Calculated properties

When the reaction AlF2I* → AlFI* + F* on Al-terminated Ni2Al3(10-11) is calculated with optB88-vdW//rev-vdW-DF2 (remark: the same calculation in rev-vdW-DF2 missed its lab check), the forward barrier Ea,fwd, referenced to the adsorbed reactant is 0.64 eV and the apparent activation barrier, referenced to the gas-phase reactant is -2.16 eV.
When N₂H₄* → NH₂NH* + H* on Ru(0001) at a DMPD precoverage of 1.3 nm⁻² (1.59 nm² cell, dmpd: 2,4-dimethylpentadienyl) is calculated with optB88-vdW//rev-vdW-DF2 (remark: the same calculation in rev-vdW-DF2 missed its lab check on clean surfaces' barriers), the forward barrier Ea,fwd, referenced to the adsorbed reactant is 0.84 eV and the reverse Ea relative to isolated adsorbed products is 1.49 eV.